DFT results

Formula & Case & Theory & Remark & Result \\
\hline
OH- and NH-terminated β-Si₃N₄(0001) (6.0 OH/nm², 6.0 NH/nm²) & reaction O-H* + Hf(OtBu)4 → O-Hf(OtBu)3* + tBuOH (Hf(OtBu)4 = tetrakis(tert-butoxo)hafnium), 1.50 nm² cell & optB88-vdW//r2SCAN+rVV10 & r2SCAN+rVV10 missed its lab check on barriers; the slab has a lower form & surface reaction barrier starting from the adsorbed state 0.42 eV; ETS − E(separated reactants) -0.93 eV \\
Si(111):H with one H per top Si & etch step (*Si)SiH(OH)2 + HF(g) + H2O(g) → *SiH + H2O(g) + SiHF(OH)2(g) (HF breaking the last Si-Si back bond, with H2O as the proton's relay), 1.15 nm² cell & HSE06-D3(BJ)//r2SCAN+rVV10 & r2SCAN+rVV10 missed its lab check on barriers; a lower path may exist & E(TS) − E(adsorbed state) 1.88 eV; transition-state energy vs. reactants at infinite separation 0.85 eV; activation energy of the reverse reaction, measured from the adsorbed products 2.53 eV \\
unpassivated clean InN(101̄0) surface & reaction Ge (adatom) + In (top layer) → Ge (top layer) + In (adatom) (an adatom's exchange into the top layer), 1.61 nm² cell & rev-vdW-DF2//r2SCAN+rVV10 & not checked against measurements & activation energy barrier (Ea) 0.63 eV; activation energy of the reverse reaction 1.74 eV \\
amorphous HfO2 with 6.7 OH per nm², carrying the product of O-H* + RuO4 → O-RuO3(OH)* & reaction RuO3(OH)* + H2 → (RuO3(OH)·H2)* (with its H-H bond parted), 1.19 nm² cell & HSE06-D3(BJ)//r2SCAN+rVV10 & not checked against measurements; one patch of a glass that a learned potential made & surface reaction barrier starting from the adsorbed state 0.11 eV; ETS − E(separated reactants) -0.04 eV; ΔEr for forming the adsorbed products from the non-interacting reactants -4.52 eV \\
Cl/Si(001)-(2×1) & reaction SiH4(g) + Cl* → H* + SiH3Cl(g) (exchange with a surface group; the two bonds swap partners) at a surface Ge atom next to Si, 2.36 nm² cell & RPBE//r2SCAN+rVV10 & not checked against measurements; other bonds change too & barrier height referenced to the adsorbed state 1.97 eV; saddle-point energy relative to the separated reactants 2.05 eV; reverse reaction barrier relative to the adsorbed product state 1.36 eV \\
a-SiO₂ surface, OH coverage 4.1 nm⁻² & etch step (*O)3Si(OH) + HBr(g) → (*O)3SiBr + H2O(g) (HBr replacing OH), at a site where one Si atom starts bonded to O at 1.59, O at 1.61, O at 1.64, O at 1.65 Å, 1.45 nm² cell & RPBE//r2SCAN+rVV10 & r2SCAN+rVV10 missed its lab check on barriers; a lower path may exist; one patch of a glass that a learned potential made; one site of one small amorphous model; the surface is metastable, as it has a lower form & E(TS) − E(adsorbed state) 1.42 eV; transition-state energy vs. reactants at infinite separation 1.30 eV; activation energy of the reverse reaction, measured from the adsorbed products 0.77 eV; overall activation barrier including product desorption (maximum energy increase from any state to a subsequent one) 1.46 eV \\
clean TiN(100) & reaction MoOF4 → MoF4* + O*, 1.16 nm² cell & RPBE//r2SCAN+rVV10 & r2SCAN+rVV10 missed its lab check on barriers & surface reaction barrier starting from the adsorbed state 2.05 eV; ETS − E(separated reactants) -0.76 eV \\
otherwise H-capped (2×2) AlN(0001) bearing adatoms of nitrogen & reaction Cl* + H* → HCl(g) (recombinative desorption) at an adatom and the nearest rest atom (N-H and Al-Cl), 1.00 nm² cell & HSE06-D3(BJ)//r2SCAN+rVV10 & r2SCAN+rVV10 missed its lab check on barriers; no saddle was found & activation energy barrier (Ea) 5.01 eV \\
RuAl(110) with 4.0 Br per nm² on its terrace & etch step *AlBr + *Br → AlBr2(g) (the Al is an adatom, and takes Br from the terrace), 1.00 nm² cell & rev-vdW-DF2//r2SCAN+rVV10 & not checked against measurements; its electronic state is in doubt; other bonds change too; r2SCAN+rVV10's magnetism here may be an artefact; the saddle may be that of another motion & forward activation energy 0.91 eV; activation energy of the reverse reaction, measured from the adsorbed products 0.89 eV \\
H-covered 4H-SiC(0001) with bilayer steps & reaction H* + H* → H2(g) (recombinative desorption) at two neighbouring atoms of a step's edge (C-H and C-H), 2.62 nm² cell & RPBE//r2SCAN+rVV10 & r2SCAN+rVV10 missed its lab check on barriers; a higher saddle may lie on the way; a spin crossing wasn't calculated; the saddle covers only part of the step & activation energy barrier (Ea) 4.51 eV \\
clean Si(001)-2×1, with one P atom just under the site & reaction PH3(g) → PH2* + H* (dissociative adsorption) at the two atoms of one dimer (bare Si and bare Si), 2.36 nm² cell & HSE06-D3(BJ)//r2SCAN+rVV10 & r2SCAN+rVV10 missed its lab check on barriers; its electronic state is in doubt; the adsorbed state is at another site & barrier height referenced to the adsorbed state 0.71 eV \\
bare Ru(0001) surface & reaction C4H10O3P* + H2O → BuPO3H2 + OH* at a full inhibitor layer of butylphosphonic acid (bound by BuPO3H2 → PC4H10O3* + ½ H2; 5.7 per nm²), 1.57 nm² cell & r2SCAN+rVV10 & this method missed its lab check on layers' densities and losses; a higher saddle may lie on the way; a lower path may exist; includes a rearrangement of the surface & surface reaction barrier starting from the adsorbed state 1.72 eV \\
otherwise hydrogen-terminated Ge(110) surface & reaction GeH3C4H9(g) → GeH2C4H9* + H* (dissociative adsorption) at two bonded surface atoms (bare Ge and bare Ge), 1.36 nm² cell & rev-vdW-DF2//r2SCAN+rVV10 & r2SCAN+rVV10 missed its lab check on barriers & barrier height referenced to the adsorbed state 0.78 eV; saddle-point energy relative to the separated reactants 0.27 eV; activation energy of the reverse reaction 1.76 eV; energetic span of the reaction path (largest rise from any state to a later one) 0.78 eV \\
otherwise H-terminated Si(001)-(2×1) & reaction Si2H6(g) → SiH3* + SiH3* (dissociative adsorption; SiH3 goes to the As atom and SiH3 to the Si atom) at the two atoms of one dimer (bare Si and bare As), 2.36 nm² cell & rev-vdW-DF2//r2SCAN+rVV10 & r2SCAN+rVV10 missed its lab check on barriers & barrier height referenced to the adsorbed state 0.46 eV; saddle-point energy relative to the separated reactants 0.10 eV; activation energy of the reverse reaction 0.69 eV; energetic span of the reaction path (largest rise from any state to a later one) 0.46 eV \\
amorphous Y2Si2O7 & reaction Si-O + H2O → Si-OH + H-O of one molecule with one Si-O bond, at one 1.7 Å bond picked for a low product, with the attacked Si bonded to 4 O, and the leaving O to 2 Si and 1 Y at angles of 128° and 139° to the bond & PBE0-D3(BJ) on r2SCAN+rVV10 geometries & barely checked against measurements; a learned potential made the glass; other bonds change too; probably about 0.2 eV too low, to judge by coupled cluster on molecules; the search is unsure in glasses with a metal; the highest of 3 saddles; the H passes by way of another atom; includes the molecule's move from another atom, where it may react more easily & transition-state energy above the molecule's lowest state beside the bond 1.52 eV \\
amorphous Al₂O₃ surface bearing 7.2 OH groups per nm² & reaction Hf(OiPr)4 → Hf(OiPr)3* + OiPr* (Hf(OiPr)4 = tetraisopropoxohafnium), 2.22 nm² cell & ωB97M-V//r2SCAN+rVV10 & r2SCAN+rVV10 missed its lab check on barriers; a higher saddle may lie on the way; an unconfirmed saddle; includes a surface proton's move; one patch of a glass that a learned potential made; other bonds change too; the saddle may be that of another motion; the slab has a lower form & surface reaction barrier starting from the adsorbed state 0.05 eV \\
Mo(110) with a (2×1) array of threefold-coordinated O adatoms at a coverage of 0.5 ML & reaction Hf(NMe2)4 → C8H23HfN4* + H* (by C-H scission, on the surface's metal atoms; Hf(NMe2)4 = tetrakis(dimethylamido)hafnium), 1.12 nm² cell & r2SCAN+rVV10 & this method missed its lab check on barriers; a lower path may exist; crowded by its periodic images; other bonds change too; the adsorbed molecule has a nearly broken bond & surface reaction barrier starting from the adsorbed state 0.81 eV \\
Si₄O₅N₂ in non-crystalline form & reaction Si-O + H2O → Si-OH + H-O of one molecule with one Si-O bond, at the bond with the lowest transition state found & PBE0-D3(BJ) on r2SCAN+rVV10 geometries & barely checked against measurements; a learned potential made the glass; probably about 0.2 eV too low, to judge by coupled cluster on molecules & transition-state energy above the molecule's lowest state beside the bond 0.27 eV \\
H-covered Al0.25Ga0.75N(0001) & reaction H* + H* → H2(g) (recombinative desorption) at two neighbouring top atoms (Ga-H and Ga-H), H on three top atoms in four, 1.04 nm² cell & RPBE//r2SCAN+rVV10 & r2SCAN+rVV10 missed its lab check on barriers; one random arrangement of the alloy & activation energy barrier (Ea) 2.32 eV; reverse reaction barrier relative to the adsorbed product state 0.31 eV \\
hydroxylated (1̄11) surface of monoclinic ZrO₂, bearing 4.5 bridging OH groups per square nanometre & reaction O-HfCl3* + H2O → O-HfCl2(OH)* + HCl (co-reactant's ligand exchange; following O-H* + HfCl4 → O-HfCl3* + HCl; the grafted Hf is bonded to two O and one OH of the surface), 1.33 nm² cell & ωB97M-V//r2SCAN+rVV10 & r2SCAN+rVV10 missed its lab check on barriers; a higher saddle may lie on the way; a lower path may exist; the barrier may be largely the molecule's release from another site; the products lie above the transition state; the saddle covers only part of the step & barrier height referenced to the adsorbed state 1.24 eV; saddle-point energy relative to the separated reactants -0.15 eV; effective energy barrier including the desorption step (largest climb from any state to any later state) 1.85 eV \\
bare amorphous InGaZnO4 & etch step *In + *OH + HCl(g) → *In-Cl + H2O(g) (HCl turning OH into H2O, with its Cl going to In; once the site has reacted with 1 HCl), 1.16 nm² cell & ωB97M-V//r2SCAN+rVV10 & not checked against measurements; one patch of a glass that a learned potential made; the reference surface relaxed to a lower form & E(TS) − E(adsorbed state) 0.51 eV; transition-state energy vs. reactants at infinite separation -0.06 eV \\
bare Si(001)-2×1 surface & reaction Si2H6(g) → Si2H5* + H* (dissociative adsorption; Si2H5 goes to the Ga atom and H to the Si atom) at the two atoms of one dimer (bare Si and bare Ga), 2.36 nm² cell & HSE06-D3(BJ)//r2SCAN+rVV10 & r2SCAN+rVV10 missed its lab check on barriers; its electronic state is in doubt; one fragment hasn't reached its own site & barrier height referenced to the adsorbed state 0.50 eV; saddle-point energy relative to the separated reactants -0.23 eV; energetic span of the reaction path (largest rise from any state to a later one) 0.50 eV \\